DFT results

With r²SCAN, we obtain for MgZn2O3 (space group P-3m1) (at 9 GPa) an ε∞ (isotropic average) of 4.038. In experiments on GaSe (phase not stated), the electronic permittivity is 7 (single crystal, optical dielectric constant) and the refractive index is 2.75 (single crystal, at 1547 nm). With PBE+D3(BJ), we obtain for δ-gallium(II) selenide (remark: doubtful) an ε∞ (isotropic average) of 7.899 and a n∞ (orientational average) of 2.810. Calculations on Ge3Si3N8 (space group P-6, hexagonal) with r²SCAN yield an ε∞ (isotropic average) of 4.449, a n∞ (orientational average) of 2.109 and a birefringence n∥ − n⊥ relative to the optic axis of 0.021. With GGA-PBEsol, we obtain for cesium silver indium chloride double perovskite (space group Fm-3m, cubic) (-1% axial strain in the [111] direction) (remark: doubtful) an ε∞ (isotropic average) of 4.001 and a n∞ (orientational average) of 2.000. Experiment gives C (Fd-3m) an electronic permittivity of 5.66 (diamond) and a refractive index of 2.417 (diamond, visible light). Experiment gives C (graphite, P63/mmc) a size of the birefringence of 0.5 (single crystal). With DFT-LDA, we obtain for C (carbon) (space group Fd-3m, cubic) an ε∞ (isotropic average) of 5.749, a n∞ (orientational average) of 2.398 and a birefringence n∥ − n⊥ relative to the optic axis of 0.000. Calculations on Ga3AlP2As2 (space group Cm, monoclinic) (-1.5% axial strain in the [001] direction) with GGA-PBE (remark: doubtful) yield an ε∞ (isotropic average) of 11.23 and a n∞ (orientational average) of 3.351. Calculations on CdZnSe2 (space group P3m1) with GGA-PBEsol (remark: doubtful) yield an ε∞ (isotropic average) of 7.674. Calculations on half-Heusler TiNiSi (+0.8% axial strain in the [111] direction) with GGA-PBE (remark: doubtful) yield an ε∞ (isotropic average) of 21.71 and a n∞ (orientational average) of 4.660.